Simulation summary

crystal, system, functional, remark, result
interstitial O2 molecule in 2:1:3 amorphous In-Ga-Zn oxide (ratio In:Ga:Zn), "at a site beside a void where it rests at charge 0 as a triplet O2 molecule, with O bonded to Zn at 2.32 Å, and O bonded to Zn at 2.35 Å, Fermi level at the conduction band minimum, against O2 gas", HSE06, "a learned potential made the glass; not checked against measurements, and a related check on crystals missed; without dispersion; one site in one model; includes a lasting rearrangement of the glass", E_f (q = 0) 2.07 eV
molecule of O2 occupying an interstice of an amorphous InGaZnO4 network quenched at 270 kelvin per picosecond, "charge -1, as a superoxide ion, with O bonded to Ga at 2.20 Å, In at 2.46 Å, and O bonded to In at 2.26 Å", r2SCAN, a learned potential made the glass, oxygen–oxygen bond length 1.320 Å; highest harmonic LVM wavenumber of the defect in a rigid host 1194 cm^-1; mean QTAIM charge of those O atoms -0.40 e
gas-phase reaction Zr(MeCp)I3 → Zr(MeCp)I2 + I, -, ωB97M-V//PBE0-D3(BJ), not checked against measurements, enthalpy of bond dissociation at 298 K 296.2 kJ mol⁻¹; reaction free energy at 298 K and 1 bar 252 kJ mol⁻¹; reaction free energy at 500 K and 1 bar 220 kJ mol⁻¹; reaction free energy at 700 K and 1 bar 189 kJ mol⁻¹
aqueous cleavage of the Ge-Ge bond of Ge(GeH3)(OH)2-GeH3 (a cluster model of germanium) by HF with H3O⁺, "associative mechanism, 3 additional explicit waters, preformed etchant complex at 1 mol/L", ωB97M-V/C-PCM//B3LYP-D4, this method missed its lab check; ωB97M-V's barriers for Ge and SiGe are far above those from measured etch rates, Gibbs energy of activation at 25 °C taken as the largest increase from the reactants or any preceding minimum on or off the reaction path 167.2 kJ mol⁻¹; log10 of the Eyring rate constant per bond (s⁻¹) at 25 °C and 1 M preassociated etchant -16.5
Mo(110) with 3.6 Cl per nm² on its terrace, "etch step *MoCl4 + *Cl → MoCl5(g) (the Mo is an adatom, and takes Cl from the terrace), 1.12 nm² cell", RPBE//r2SCAN+rVV10, not checked against measurements; a structure isn't fully relaxed; its electronic state is in doubt; the open-shell product is less sure, E_des (from the most stable adsorbed form found) 3.80 eV
the gas-phase dissociative ionization e⁻ + PH2Cl → PH2⁺ + Cl + 2 e⁻, -, ωB97M-V//ωB97X-D3(BJ), not checked against measurements, thermodynamic energy threshold E_thr at 0 K 13.06 eV
gas-phase negative ion formation via e⁻ + CH3CF2 → CH3CF + F⁻, "parent molecule: 1,1-difluoroethyl radical", ωB97M-V//ωB97X-D3(BJ), not checked against measurements, thermodynamic energy threshold E_thr at 0 K 1.24 eV
clean Si(001)-2×1 with +3.0% in-plane biaxial strain, "reaction Ge (second layer) + Si (top layer) → Ge (top layer) + Si (second layer) (direct exchange between the top two layers; the two bonded atoms swap places directly, with no adatom or vacancy to help), 2.51 nm² supercell", transition-state theory on rev-vdW-DF2//r2SCAN+rVV10, not checked against measurements; a bare dimer is flat rather than buckled in some state; a higher saddle may lie on the way; a structure isn't fully relaxed; on this stretched face a flat dimer may be lower; other bonds change too, lg(k/s⁻¹) at 400 °C 2.7; lg(k/s⁻¹) at 600 °C 5.2; lg(k/s⁻¹) at 800 °C 6.7; lg(k/s⁻¹) at 1000 °C 7.8
bare W(110), "reaction AlCl3 → AlCl2* + Cl* at a full inhibitor layer of butanethiol (bound by BuSH → C4H9* + S* + ½ H2; 2.7 per nm²), 1.48 nm² cell, gas at 10 Pa", transition-state theory on rev-vdW-DF2//r2SCAN+rVV10, "not checked against measurements; an unconfirmed saddle; the inhibitors move aside, over an unknown barrier; with estimated vibrations", "Arrhenius activation energy at 250 °C, relative to the adsorbed state 0.35 eV; base-10 logarithm of the unimolecular rate constant from the adsorbed state in s⁻¹ at 250 °C 9.8; log10(k_−1/s⁻¹) for the reverse step at 250 °C 9.3; log10 of the forward turnover frequency in s⁻¹ at 250 °C, neglecting the reverse reaction 4.3"
CNH2 on the N/Ti-terminated (100) surface of TiN, -, r2SCAN+rVV10//rev-vdW-DF2, the same calculation in rev-vdW-DF2 missed its lab check, "formation energy relative to CH4(g), NH3(g) and H2(g) 3.02 eV"
c-boron phosphide, magnesium on the boron site (Mg_{B}), G0W0@r2SCAN + r2SCAN relaxation energies, not converged with the cell's size; not checked against measurements, (0/-) defect level above the top of the valence band 0.65 eV
RuO4 adsorbed on the α-cristobalite SiO2 (101) surface (4.9 single silanols nm⁻²), associative (non-dissociative) adsorption at 0.61 nm⁻², r2SCAN+rVV10, -, "shortest H-bond distance r(H···O), surface-donated 2.13 Å; largest Ru-O bond length change upon adsorption 0.008 Å"
baddeleyite (zirconium oxide), "fluorine-hydrogen pair (F_{i}–H_{i}), charge -1, spin 1/2, about C1 symmetry, nucleus: Zr with 7 O at 2.08 to 2.27 Å, 3.24 Å from the atom with the most spin", DD-PBE0 on HSE06 geometries, "hardly checked against measurements for such a metal; this charge is never the stable one; the orbital term is left out, and may be large; the isotropic part lacks core polarization", axial hyperfine parameter b of ⁹¹Zr (defined by A∥ = a + 2b) -5.49 MHz
bare Ir(111) surface, "C atom (in C14H17Ru; bonded to H, 2 C and Ru, and to Ir of the surface) of the adsorbed product of the step Ru(EtCp)2 → C14H17Ru* + H* (Ru(EtCp)2 dissociates at a C-H bond of an ethyl's CH3), adsorbate coverage of 0.98 per nm²", PBEsol ΔSCF on r2SCAN+rVV10 geometries, "its lab check passed, but had no case like this; the product may have lower forms", Fermi-referenced C 1s XPS binding energy calibrated to a single measured peak 284.63 eV
dissociation of Al(CH3CH(CH2)CH3)2(Me-amd)* into Al(CH3CH(CH2)CH3)(Me-amd)* and CH3CH(CH2)CH3* on Al/Ir-terminated IrAl(110), "Me-amd: N,N'-dimethylacetamidinate", optB88-vdW//rev-vdW-DF2, this method puts whole depositions too far uphill, "surface reaction energy ΔE, each adsorbate in its own cell -0.55 eV"
a-InGaZnO (In:Ga:Zn = 2:1:1), "O atom (bonded to 2 Ga and 1 Zn; 2.34 Å from the defect) at an O vacancy (charge +2; the missing O was bonded to 2 In and 2 Zn; nearest metals Zn at 1.8 Å, Zn at 2.1 Å, In at 2.3 Å, In at 2.7 Å and Ga at 3.3 Å)", r2SCAN, "not checked against measurements; a learned potential made the glass; includes a lasting rearrangement of the glass; without the cell's charged background, about 0.2 eV higher per unit of positive charge; with the core hole its sign may differ", initial-state oxygen 1s core-electron binding energy minus its mean value in the film without defects 0.28 eV; initial-state oxygen 1s core-electron binding energy minus that of the same atom without the defect 0.21 eV
amorphous In-Ga-Zn oxide (In:Ga:Zn = 10:1:1), "O atom (bonded to 2 In and 1 Zn at 1.92 to 2.11 Å), defect-free, quenched sample 3", r2SCAN with semicore states, such values missed their lab check; a learned potential made the glass, ¹⁷O quadrupole coupling constant (C_Q) 5.60 MHz
"amorphous WO3 surface bearing 4.1 OH groups per square nanometer, a model of the native oxide on W metal", "reaction O-H* + HfCl4 → O-HfCl3* + HCl at a full inhibitor layer of acetic acid (bound by AcOH + OH* → C2H3O2* + H2O; 3.4 per nm²), less one molecule per cell,, surface cell area 1.46 nm²", HSE06-D3(BJ)//r2SCAN+rVV10, not checked against measurements; one patch of a glass that a learned potential made; other bonds change too, "ΔE, separated reactants → separated products -0.38 eV"
H2S molecule adsorbed on the bare (001) facet of W2N in the tetragonal β-Mo2N structure, "coverage 0.68 per nm², reacted: split into S (on W) and 2 × H (on W), 2 S-H bonds opened", r2SCAN+rVV10, "this method missed its lab check; the clean slab may have lower forms; the surface is metastable, as it has a lower form; other products may be lower", adsorption energy of the reacted state relative to the gas-phase molecule (negative if exothermic) -4.33 eV
capture of a free electron by vapor-phase Nb(NH2)2 with dissociation to Nb(NH2)⁻ + NH2, -, PBE0-D3(BJ)//ωB97X-D3(BJ), not checked against measurements, thermodynamic energy threshold E_thr at 0 K 3.48 eV
SnF4(001), "reaction Sn* + 4 F* + 3 SiCl4(g) → Sn vacancy + SnFCl3(g) + 3 SiFCl3(g) at a top Sn atom (originally bonded to 6 F), 1.65 nm² cell", HSE06-D3(BJ)//r2SCAN+rVV10, r2SCAN+rVV10 missed its lab check on which materials etch, ΔE_rxn per atom removed (overall reaction) 1.34 eV
an isolated pair of neutral N and Mg atoms, "lowest electronic state found, relative to the separate atoms", scalar-relativistic CCSD(T), not checked against measurements, pair interaction energy at an interatomic distance of 0.7 Å 82.33 eV; pair interaction energy at an interatomic distance of 0.8 Å 53.03 eV; pair interaction energy at an interatomic distance of 0.9 Å 35.76 eV; pair interaction energy at an interatomic distance of 1 Å 24.53 eV; pair interaction energy at an interatomic distance of 1.1 Å 16.68 eV; pair interaction energy at an interatomic distance of 1.2 Å 11.07 eV
"Sn-Zn-O in the amorphous phase, cation composition Sn:Zn = 2:1", -, HISS, a learned potential made the glass; not checked against measurements; larger cells give narrower gaps, theoretical bandgap with tail states included 3.17 eV
the aqueous reaction NH3 + Si(OH)(OSiH3)3 → Si(OH)(NH2)(OSiH3)2 + SiH3(OH), "undissociated molecules at 1 mol/L in pure water, no explicit solvent", r2SCAN-D4/SMD//B3LYP-D4, checked against only a few measurements, ΔG_rxn at 25 °C 51.0 kJ mol⁻¹